amorphous Al₂₆Bi₁₄O₆₀ by r²SCAN with HSE06's shift (remark: a learned potential made the glass) → calculated band gap energy by the Tauc method 3.88 eV, refractive index at 633 nm 2.022
amorphous GeTeSe (atomic ratio Ge:Te:Se = 17:45:38) by r²SCAN with HSE06's shift (remark: a learned potential made the glass; this method failed a lab check: Tauc gap, between like materials) → calculated band gap energy by the Tauc method 0.882 eV
amorphous Al₂₄.₇Hf₁₂.₇O₆₂.₅ by r²SCAN with HSE06's shift (remark: a learned potential made the glass) → calculated band gap energy by the Tauc method 5.91 eV, refractive index at 633 nm 1.854
amorphous Si₂₆.₅Sr₁₀.₃O₆₃.₂ by r²SCAN with HSE06's shift (remark: a learned potential made the glass) → calculated band gap energy by the Tauc method 6.28 eV, refractive index at 633 nm 1.556
amorphous Si₁₇.₉Al₁₄.₃Ge₃.₆O₆₄.₃ by r²SCAN with HSE06's shift (remark: a learned potential made the glass) → calculated band gap energy by the Tauc method 5.47 eV, refractive index at 633 nm 1.553
amorphous Hf₁₃.₄W₁₁.₃Al₅.₈O₆₉.₅ by r²SCAN with HSE06's shift (remark: a learned potential made the glass) → calculated band gap energy by the Tauc method 4.22 eV, refractive index at 633 nm 1.948
amorphous Al49La36Ta15 oxide by r²SCAN with HSE06's shift (remark: a learned potential made the glass) → calculated band gap energy by the Tauc method 5.33 eV, refractive index at 633 nm 1.914
amorphous Hf54Ti35Ta11 oxide by r²SCAN with HSE06's shift (remark: a learned potential made the glass) → calculated band gap energy by the Tauc method 4.27 eV, refractive index at 633 nm 2.210
amorphous Ba₁₉.₁Hf₁₀.₃Ta₈.₈O₆₁.₈ by r²SCAN with HSE06's shift (remark: a learned potential made the glass) → calculated band gap energy by the Tauc method 5.35 eV, refractive index at 633 nm 1.901
amorphous Si₂₉.₂K₈.₂O₆₂.₅ by r²SCAN with HSE06's shift (remark: a learned potential made the glass) → calculated band gap energy by the Tauc method 6.57 eV, refractive index at 633 nm 1.470
amorphous Ta₁₆.₅Si₇.₆Zr₆.₄O₆₉.₄ by r²SCAN with HSE06's shift (remark: a learned potential made the glass) → calculated band gap energy by the Tauc method 4.88 eV, refractive index at 633 nm 1.963
amorphous Al₁₆.₇Nb₁₆.₇O₆₆.₇ by r²SCAN with HSE06's shift (remark: a learned potential made the glass) → calculated band gap energy by the Tauc method 4.57 eV, refractive index at 633 nm 1.944
amorphous Hf₂₉.₃Zr₂.₃Si₁.₇O₆₆.₇ by r²SCAN with HSE06's shift (remark: a learned potential made the glass) → calculated band gap energy by the Tauc method 5.48 eV, refractive index at 633 nm 2.070
amorphous Si₃₁.₆Li₃.₅O₆₄.₉ by r²SCAN with HSE06's shift (remark: a learned potential made the glass) → calculated band gap energy by the Tauc method 7.78 eV, refractive index at 633 nm 1.479
amorphous La₁₈.₂Hf₁₀.₅Zr₇.₆O₆₃.₆ by r²SCAN with HSE06's shift (remark: a learned potential made the glass) → calculated band gap energy by the Tauc method 5.27 eV, refractive index at 633 nm 2.083
amorphous Si₂₇.₃Na₇Zr₂.₆O₆₃.₂ by r²SCAN with HSE06's shift (remark: a learned potential made the glass) → calculated band gap energy by the Tauc method 6.40 eV, refractive index at 633 nm 1.516
amorphous Al80Y20 oxide by r²SCAN with HSE06's shift (remark: a learned potential made the glass) → calculated band gap energy by the Tauc method 5.67 eV, refractive index at 633 nm 1.730
amorphous GeAsPSe (atomic ratio Ge:As:P:Se = 31:26:12:31) by r²SCAN with HSE06's shift (remark: a learned potential made the glass; this method failed a lab check: Tauc gap, between like materials) → calculated band gap energy by the Tauc method 0.856 eV
amorphous GeTeSe (atomic ratio Ge:Te:Se = 27:51:22) by r²SCAN with HSE06's shift (remark: a learned potential made the glass; this method failed a lab check: Tauc gap, between like materials) → calculated band gap energy by the Tauc method 0.854 eV
amorphous Al₂₀.₆Hf₁₆.₂O₆₃.₂ by r²SCAN with HSE06's shift (remark: a learned potential made the glass) → calculated band gap energy by the Tauc method 5.82 eV, refractive index at 633 nm 1.896
amorphous Si₂₄.₉Zr₉.₇Al₄.₃O₃₂.₄N₂₈.₇ by r²SCAN with HSE06's shift (remark: a learned potential made the glass) → calculated band gap energy by the Tauc method 3.81 eV, refractive index at 633 nm 1.996
melt-quenched amorphous (HfO2)0.694(Ta2O5)0.118(SiO2)0.129(Al2O3)0.059 by r²SCAN with HSE06's shift (remark: a learned potential made the glass) → calculated band gap energy by the Tauc method 5.11 eV, refractive index at 633 nm 2.007
amorphous Ge5Se95 by r²SCAN with HSE06's shift (remark: a learned potential made the glass; this method failed a lab check: Tauc gap, between like materials) → calculated band gap energy by the Tauc method 1.51 eV
amorphous Zr₂₁.₆Mg₁₁La₅.₃O₆₂.₁ by r²SCAN with HSE06's shift (remark: a learned potential made the glass) → calculated band gap energy by the Tauc method 5.24 eV, refractive index at 633 nm 2.061